First-principles data

formula, space group, case, method, remark, substitution energy [eV]
CaIrAl4Si2, P4/mmm, "Pb substituting for Si, 1 in 8", PET-OMat-S (machine-learned potential), -, 1.3
monoclinic titanium oxide Ti6O7, C2/m, "Se-on-O substitution (Se(O)) (site 3 of 4), 1 out of 14", hybrid DFT (HSE06), -, 5.1
monoclinic Fe2Co3Ni4 intermetallic, C2/m, "Mn-on-Ni substitution (Mn(Ni)) (next to 5 Co, 2 Fe and 5 Ni), 1 out of 16", hybrid DFT (HSE06), doubtful: it includes the strain energy of another functional's geometry, 0.1
W2Cr2CN3, P-6m2, "B substituting for C, 1 in 4", PET-OMAD-S (machine-learned potential), -, -0.1
trigonal W3ReS7Se, P3m1, "F-on-S substitution (F(S)) (site 7 of 7), 1 out of 21", rev-vdW-DF2, doubtful: it includes the strain energy of another functional's geometry, 0.2
trigonal Sr6AgCu intermetallic, P-31c, "Cd-on-Ag substitution (Cd(Ag)), 1 out of 4", DFT (r2SCAN), -, 0.2
tetragonal copper nickel zinc telluride Cu2NiZnTe4, I-42m, "Li-on-Cu substitution (Li(Cu)), 1 out of 8", DFT (r2SCAN), -, -1.0
triclinic lutetium zirconium oxide Lu4Zr3O12, P-1, "Hf-on-Zr substitution (Hf(Zr)) (site 2 of 2), 1 out of 6", N12, doubtful: it includes the strain energy of another functional's geometry, -0.3
Ti3Sn, Pm-3m, "Zr substituting for Sn, 1 in 8", DFT (PBEsol), -, 1.5
trigonal molybdenum phosphide MoP, P3m1, "Al-on-Mo substitution (Al(Mo)), 1 out of 18", r2SCAN+SOC, doubtful: it includes the strain energy of another functional's geometry, 2.4
trigonal indium antimonide InSb, P3m1, "Ge-on-Sb substitution (Ge(Sb)), 1 out of 18", DFT (PBEsol), doubtful: it includes the strain energy of another functional's geometry, 0.6
tetragonal ordered Mg0.125Cd0.75Zn0.125Se, P-42m, "S-on-Se substitution (S(Se)) (next to 3 Cd and 1 Mg), 1 out of 16", r2SCAN+D4, -, -0.3
cubic SrCa3Mg intermetallic, Pm-3m, "Zn-on-Mg substitution (Zn(Mg)), 1 out of 6", r2SCAN+rVV10, -, 0.0
tetragonal Ga4SnSb2Te, I-42m, "I-on-Te substitution (I(Te)), 1 out of 4", DFT-LDA, doubtful: it includes the strain energy of another functional's geometry, 0.5
monoclinic SrCa2Zn2 intermetallic, C2/m, "La-on-Sr substitution (La(Sr)), 1 out of 5", DFT (PBEsol), -, 0.4
hexagonal calcium palladium copper phosphide Ca2PdCuP2, P-6m2, "Ag-on-Pd substitution (Ag(Pd)), 1 out of 4", DFT (r2SCAN), -, 1.0
YCo2P2, P4/nmm, "Ru substituting for Co (4-fold site), 1 in 16", hybrid DFT (HSE06), doubtful: it includes the strain energy of another functional's geometry, -1.3
tetragonal calcium iron cobalt carbide CaFeCoC2, I-4m2, "Zr-on-Ca substitution (Zr(Ca)), 1 out of 5", MACE-MPA-0 (machine-learned potential), -, 0.1
SrRhNiGa2, I-4m2, "Co substituting for Rh, 1 in 5", SOGGA, doubtful: it includes the strain energy of another functional's geometry, 1.0
hexagonal Sr3NBi, P63/mmc, "O-on-N substitution (O(N)), 1 out of 6", r2SCAN+D3(BJ), doubtful, -3.2
monoclinic ordered In0.5Ga0.5As0.25Sb0.75, Pm, "Te-on-Sb substitution (Te(Sb)) (site 3 of 3), 1 out of 12", DFT (r2SCAN), -, 0.1
monoclinic calcium nickel silicide CaNiSi2, C2/c, "As-on-Si substitution (As(Si)) (4-fold site), 1 out of 16", r2SCAN+rVV10+SOC, doubtful: it includes the strain energy of another functional's geometry, 0.0
cubic perovskite BaZrO3, -, "Co-on-Zr substitution (Co(Zr)), 1 out of 8", OFR2, doubtful: it includes the strain energy of another functional's geometry, 8.9
epsilon-Fe, -, "Zr on a lattice site (Zr(Fe)), 1 out of 36", DFT (r2SCAN), doubtful: it includes the strain energy of another functional's geometry, -5.1